Compound	Space group	Case	Theory	Remark	Result
SnSi4C2Ge3	Cm	-1% uniaxial strain along [001]	PBEsol	-	longest distance from Si to its first shell of neighbours 2.072 Å; mean transverse strain 0.176 %
Ru2CoNiSi8	Cm	+2% uniaxial strain along [010]	PBEsol	-	longest distance from Si to its first shell of neighbours 2.846 Å; mean transverse strain -0.652 %
IrNiSi2	#31	+1.5% isotropic strain within the (001) plane	PBE	-	longest distance from Si to its first shell of neighbours 2.792 Å; strain normal to the (001) plane -1.383 %
Sn2GeSi5	#8	uniaxial [100] strain of +1%	PBEsol	-	longest distance from Si to its first shell of neighbours 2.574 Å; mean transverse strain -0.267 %
Sn2Si7C	#1	-	r²SCAN	-	longest distance from Si to its first shell of neighbours 2.585 Å
SnSiO4	P2	+1% uniaxial strain along [010]	r²SCAN	-	longest distance from Si to its first shell of neighbours 1.645 Å; mean transverse strain -0.189 %
TiHf2NbSi4	#47	+1.6% isotropic strain within the (100) plane	PBEsol	-	longest distance from Si to its first shell of neighbours 3.061 Å; strain normal to the (100) plane -1.400 %
CoNi3Si8	#47	sheared by +3.38% between the [001] and [100] axes	LDA	doubtful: the result may have an error that comes from the set-up or the analysis	longest distance from Si to its first shell of neighbours 2.688 Å
CdZnSi	P-6m2	at 12 GPa	PBE	doubtful	longest distance from Si to its first shell of neighbours 2.453 Å
Si3C2Ge	Cm	+1.5% biaxial strain in the (001) plane	r²SCAN	-	longest distance from Si to its first shell of neighbours 2.009 Å; strain normal to the (001) plane -0.994 %
ZrTiSi4	#38	-1.2% isotropic strain within the (100) plane	LDA	-	longest distance from Si to its first shell of neighbours 3.052 Å; strain normal to the (100) plane 0.684 %
Ge3Si3N8	#9	+1.5% isotropic strain within the (001) plane	PBE	-	longest distance from Si to its first shell of neighbours 1.782 Å; strain normal to the (001) plane -0.853 %
Si2GeSn	#51	uniaxial [100] strain of +1.6%	LDA	-	longest distance from Si to its first shell of neighbours 2.420 Å; mean transverse strain -0.404 %
PbGe2SiO8	#5	uniaxial [100] strain of +1%	PBE	-	longest distance from Si to its first shell of neighbours 1.649 Å; mean transverse strain -0.183 %
ZrTiGeSi3	C2	+1% biaxial strain in the (001) plane	LDA	-	longest distance from Si to its first shell of neighbours 3.326 Å; strain normal to the (001) plane -0.300 %
SiMo4Ge7	#6	-0.5% isotropic strain within the (001) plane	PBEsol	-	longest distance from Si to its first shell of neighbours 2.646 Å; strain normal to the (001) plane 0.263 %
orthorhombic tridymite (SiO2)	#20	-	PBEsol	-	longest distance from Si to its first shell of neighbours 1.621 Å
calcio-olivine (Ca2SiO4)	-	+2% isotropic strain within the (100) plane	PBEsol	-	longest distance from Si to its first shell of neighbours 1.668 Å; strain normal to the (100) plane -2.053 %
GaGeSiO6	#3	-0.75% isotropic strain within the (010) plane	LDA	-	longest distance from Si to its first shell of neighbours 1.612 Å; strain normal to the (010) plane 1.073 %
CaMgSi	#62	uniaxial [001] strain of +1.6%	PBE	-	longest distance from Si to its first shell of neighbours 3.206 Å; mean transverse strain -0.355 %
Sn2GeSi	#25	+1% isotropic strain within the (001) plane	LDA	-	longest distance from Si to its first shell of neighbours 2.588 Å; strain normal to the (001) plane -0.924 %
TiSi	#65	-	PBEsol	-	longest distance from Si to its first shell of neighbours 2.799 Å